Calculated properties

Crystal  System  Theory  Remark  Result
diamond cubic Si  aluminum–aluminum complex (Al_{Si}–Al_{Si}), charge 0, atom: Si with 3 Si at 2.34 to 2.37 Å and 1 Al at 2.39 Å, 2.4 Å from the defect  HSE06 ΔSCF on r2SCAN geometries  such values missed their lab check; one k-point can split like atoms by about 0.3 eV; the frozen core may make Si's shifts 10 to 20% too large  core-level Si 2p binding-energy shift (relative to the perfect crystal) -0.41 eV
Si(001)–SiO₂ interface  Si atom (bonded to 1 F at 1.58 Å and 3 O at 1.60 to 1.62 Å; bonded to the added F; 3.2 Å into the amorphous SiO2 from the interface) at a Si dangling bond (backed by three O) with added F (charge 0; 2.9 Å into the amorphous SiO2 from the interface) in a stack  r2SCAN ΔSCF on HSE06 geometries  atoms' shifts narrowly missed their lab check; one small model of the interface; the frozen core made Si's shifts 12% too large in test molecules  core-level Si 2p binding-energy shift (relative to the same atom without the defect) 1.04 eV
SiO₂/4H-SiC (polar faces)  Si atom (bonded to 1 H at 1.46 Å, 2 O at 1.63 to 1.67 Å and 1 C at 1.91 Å; bonded to the added H; 1.2 Å into the amorphous SiO2 from the interface at the C face (000-1) of 4H-SiC) at interstitial H (charge -1; 1.7 Å into the amorphous SiO2 from the interface at the C face (000-1) of 4H-SiC) in a stack  HSE06 ΔSCF  atoms' shifts narrowly missed their lab check; one small model of the interface; atoms move off their sites; the frozen core made Si's shifts 12% too large in test molecules; includes this model's interface dipole  core-level Si 2p binding-energy shift (relative to the mean line inside the 4H-SiC without the defect) 0.28 eV